At the rev-vdW-DF2//r2SCAN+rVV10 level, the etch step (*N)2(*NH)Si(SH) + HF(g) → (*N)2(*NH)SiF + H2S(g) (HF replacing SH) on β-Si3N4(0001) with 6.0 NH2 and 6.0 NH per nm² (1.50 nm² cell) (remark: r2SCAN+rVV10 missed its lab check on barriers) shows an intrinsic activation barrier (referenced to the adsorbed reactants) of 1.93 eV.
At the RPBE//r2SCAN+rVV10 level, the reaction O-H* + BCl3 + H2O → O-BCl2* + HCl + H2O (first ligand exchange) on α-cristobalite SiO2(101) with 4.9 single silanols per nm² (1.63 nm² cell) (remark: r2SCAN+rVV10 missed its lab check on barriers) shows an activation energy (from an intermediate) of 0.28 eV, a transition state energy ETS referenced to the non-interacting reactants of -0.03 eV, an Eb,rev from an intermediate state of 0.51 eV and a largest energy rise from any state to any later state along the reaction coordinate, including product desorption of 0.28 eV.
According to rev-vdW-DF2//r2SCAN+rVV10, the etch step Cl2(g) → Cl (on its neighbour Ge) + Cl (on the site's own Ge), with the surface's Ge-Ge (the named bond) parted (the first reaction of Cl2 near the Ge-Ge back bond of (*Ge)2GeF2; once the site has reacted with 1 F2) on Ge(111) with one F on each top Ge atom (A = 1.25 nm² per surface cell) (remark: r2SCAN+rVV10 missed its lab check on barriers; an adsorbed atom starts beneath the surface; another bond may react more easily) has a ΔE‡ relative to the adsorbed state of 0.50 eV, an apparent activation barrier relative to the separated reactants of 0.32 eV, a transition-state energy relative to the final state, ETS − EFS of 1.80 eV and an effective barrier, defined as the largest rise from any state to a later state of 0.50 eV.
At the HSE06-D3(BJ)//r2SCAN+rVV10 level, the etch step (*Si)2(*SiH)Si(OH) + HBr(g) → (*Si)2(*SiH)SiBr + H2O(g) (HBr replacing OH) on OH/H-terminated Si(100)-(2×1), one OH and one H per dimer, with the OH groups all on one side of the row (A = 1.18 nm² per surface cell) (remark: r2SCAN+rVV10 missed its lab check on barriers; a higher saddle may lie on the way; the saddle covers only a later part of the step; the surface is metastable, as it has a lower form) shows a ΔE‡ relative to the adsorbed state of 0.47 eV.